compound; space group; case; method; result; experiment
Zr2Rh; I4/mmm; spin-orbit: if heavy; r2SCAN; line resistivity at 8 nm linewidth and 300 K (square cross-section, r2SCAN with any spin-orbit coupling correction) 44.8 μΩ-cm; -
YB2C2; I4/mcm, #140; -; r2SCAN; "line resistivity at 8 nm linewidth and 300 K (square cross-section, r2SCAN with any spin-orbit coupling correction) 34.3 μΩ-cm; Drude momentum relaxation time of electrons at 300 K in r2SCAN, with any spin-orbit coupling correction included 10.1 fs; ρ_ph(77 K) from Ziman's formula (r2SCAN, with any SOC correction) 1.22 μΩ-cm; plasma frequency ω_p (r²SCAN, with any spin-orbit correction) 5.21 eV; phonon-limited TCR at 300 K (r2SCAN, including any SOC correction) 0.478 % per K; maximum-to-minimum directional resistivity ratio from r2SCAN with any spin-orbit coupling correction 1.20"; -
sodium silver aluminum silicide (Na2AgAl4Si2); P4/nmm, #129; spin-orbit: if heavy; r2SCAN; line resistivity at 8 nm linewidth and 300 K (square cross-section, r2SCAN with any spin-orbit coupling correction) 38.6 μΩ-cm; -
hcp Ag; P63/mmc; -; r2SCAN; "line resistivity at 8 nm linewidth and 300 K (square cross-section, r2SCAN with any spin-orbit coupling correction) 9.5 μΩ-cm; Drude relaxation time at 300 K 29.3 fs; ρ_ph(77 K) from Ziman's formula (r2SCAN, with any SOC correction) 0.38 μΩ-cm; r2SCAN plasma frequency 9.25 eV; phonon-limited TCR at 300 K (r2SCAN, including any SOC correction) 0.347 % per K; maximum-to-minimum directional resistivity ratio from r2SCAN with any spin-orbit coupling correction 1.01"; Ag (Fm-3m): plasma energy = 9.2 eV (Drude plasma energy)
Sc4MgB4ON2; P-3m1, #164; spin-orbit: if heavy; r2SCAN; line resistivity at 8 nm linewidth and 300 K (square cross-section, r2SCAN with any spin-orbit coupling correction) 28.2 μΩ-cm; -
Ti3GaC2 MAX phase; -; spin-orbit: if heavy; r2SCAN; line resistivity at 8 nm linewidth and 300 K (square cross-section, r2SCAN with any spin-orbit coupling correction) 25.4 μΩ-cm; -
strontium lanthanum selenide (SrLaSe2); P4/mmm, #123; spin-orbit: if heavy; r2SCAN; line resistivity at 8 nm linewidth and 300 K (square cross-section, r2SCAN with any spin-orbit coupling correction) 41.9 μΩ-cm; -
sodium praseodymium nitride (Na3PrN); P4/nmm, #129; spin-orbit: if heavy; r2SCAN; line resistivity at 8 nm linewidth and 300 K (square cross-section, r2SCAN with any spin-orbit coupling correction) 18.5 μΩ-cm; -
Sc2MgTiB4N2; R-3m, #166; spin-orbit: if heavy; r2SCAN; line resistivity at 8 nm linewidth and 300 K (square cross-section, r2SCAN with any spin-orbit coupling correction) 24.6 μΩ-cm; -
sodium palladium oxide (Na4Pd2O); I4/mmm, #139; -; r2SCAN; "line resistivity at 8 nm linewidth and 300 K (square cross-section, r2SCAN with any spin-orbit coupling correction) 18.6 μΩ-cm; Drude relaxation time at 300 K 23.7 fs; ρ_ph(77 K) from Ziman's formula (r2SCAN, with any SOC correction) 1.86 μΩ-cm; r2SCAN plasma frequency 4.68 eV; phonon-limited TCR at 300 K (r2SCAN, including any SOC correction) 0.351 % per K; maximum-to-minimum directional resistivity ratio from r2SCAN with any spin-orbit coupling correction 55.90"; -
ScTi4C4O; I4/mmm; spin-orbit: if heavy; r2SCAN; line resistivity at 8 nm linewidth and 300 K (square cross-section, r2SCAN with any spin-orbit coupling correction) 29.4 μΩ-cm; -
Ca2ZrN2; P-3m1; spin-orbit: if heavy; r2SCAN; line resistivity at 8 nm linewidth and 300 K (square cross-section, r2SCAN with any spin-orbit coupling correction) 21.7 μΩ-cm; -
Zr2AlN; P63/mmc; spin-orbit: if heavy; r2SCAN; line resistivity at 8 nm linewidth and 300 K (square cross-section, r2SCAN with any spin-orbit coupling correction) 37.7 μΩ-cm; -
Mg2NiZnGeSi; Pmm2, #25; spin-orbit: if heavy; r2SCAN; line resistivity at 8 nm linewidth and 300 K (square cross-section, r2SCAN with any spin-orbit coupling correction) 21.0 μΩ-cm; -
Sc2MgO; R-3m; -; r2SCAN; "line resistivity at 8 nm linewidth and 300 K (square cross-section, r2SCAN with any spin-orbit coupling correction) 66.3 μΩ-cm; Drude relaxation time at 300 K 10.3 fs; ρ_ph(77 K) from Ziman's formula (r2SCAN, with any SOC correction) 4.56 μΩ-cm; r2SCAN plasma frequency 3.09 eV; phonon-limited TCR at 300 K (r2SCAN, including any SOC correction) 0.406 % per K; maximum-to-minimum directional resistivity ratio from r2SCAN with any spin-orbit coupling correction 1.29"; -
Fe5AlSi4; P4/mmm; -; r2SCAN; "line resistivity at 8 nm linewidth and 300 K (square cross-section, r2SCAN with any spin-orbit coupling correction) 15.5 μΩ-cm; Drude momentum relaxation time of electrons at 300 K in r2SCAN, with any spin-orbit coupling correction included 65.5 fs; ρ_ph(77 K) from Ziman's formula (r2SCAN, with any SOC correction) 0.33 μΩ-cm; plasma frequency ω_p (r²SCAN, with any spin-orbit correction) 4.11 eV; phonon-limited TCR at 300 K (r2SCAN, including any SOC correction) 0.445 % per K; maximum-to-minimum directional resistivity ratio from r2SCAN with any spin-orbit coupling correction 1.74"; -